Simulation summary

PbK (P4/mmm) was studied in MACE-MPA-0 (machine-learned potential) (remark: doubtful: the cell and its end members may not have kept one structure), where its energy of mixing from K and Pb in the Fm-3m structure equals -33.46 meV/atom.

In5As2Sb3(11-20) surface (R3m) (slab thickness = 6.7 Å) was studied in HSE, where its computed band gap equals 0.86 eV. When bulk InAs0.4Sb0.6 (alloy, F-43m) is measured, the optical gap is 0.1 eV (298 K, approximate composition of gap minimum; may be raised by Moss-Burstein shift, optical absorption).

Within GGA-PBEsol, TiGeSi (C2/c) is found to have a lattice constant a of 4.872 Å, a lattice constant b of 8.363 Å, a lattice constant c of 4.950 Å, a density of 5.616 g/cm³, a mean distance to the nearest neighbour of 2.564 Å and a β of the conventional cell of 119.4 °.

Te(Se) (site 2 of 3) in W2SSe3 (P3m1) (1 of 12 replaced) was studied in PET-OMat-S (machine-learned potential) (remark: doubtful: it includes the strain energy of another functional's geometry), where its substitution energy equals 0.82 eV.

Within GGA-PBEsol, Ba(La) (site 2 of 2) in AuLa4LiO8 (Cmmm) (1 of 8 replaced) (remark: doubtful) is found to have a net spin moment of the cell of 0.995 μB.

An isolated sheet of SnTiS4 (P2/m) (1 monolayer) was studied in SevenNet-l3i5 (machine-learned potential) (remark: doubtful: it includes the strain energy of another functional's geometry), where its formation energy equals -0.81 eV per atom.

An isolated sheet of TiS2 was studied in GGA-PBE, where its ionization energy equals 6.76 eV.

Within GGA-PBEsol, CaV2O6 (C2/m) is found to have a computed band gap of 2.79 eV.